triuranium silicide (I4/mmm, tetragonal), started as C2/m
functional: PET-OMat-S (machine-learned potential)
energy per atom referenced to the Fmmm structure: 0.000 meV/atom